DFT results

AlCo3V2 (space group P4/mmm) was studied in r2SCAN+rVV10, where its net spin moment equals 0.69 μ_B/atom. Within r2SCAN meta-GGA, Ag8Ni (space group I4/mmm) is found to have a lowest optical-branch frequency at the BZ center (negative for an imaginary mode) of 82.41 cm^-1.